First-principles data

| Formula | Case | Theory | Remark | Result |
|---|---|---|---|---|
| amorphous SiO2 with 4.1 OH per nm² | reaction O-H* + RuO4 → O-RuO3(OH)* at a full inhibitor layer of 1,2,4-triazole (bound by triazole + OH* → C2H2N3* + H2O; 3.4 per nm²), 1.45 nm² cell | r2SCAN+rVV10 | not checked against measurements; an unconfirmed saddle; one patch of a glass that a learned potential made; the slab has a lower form | transition-state energy (relative to the separated reactants) 1.20 eV; activation barrier (from the adsorbed state) 1.74 eV; shift of the transition-state energy by the inhibitor (inhibited less uninhibited surface, each at its best site) 0.56 eV |
| low-density amorphous structure of InGaZnO₄ at 4.75 grams per cubic centimetre | Ga atom (bonded to 4 O at 1.80 to 1.92 Å), defect-free, quenched sample 1 | DFT (r2SCAN) | such values missed their lab check; a learned potential made the glass | quadrupole coupling C_Q of ⁷¹Ga -21.5 MHz; field-gradient asymmetry η 0.38 |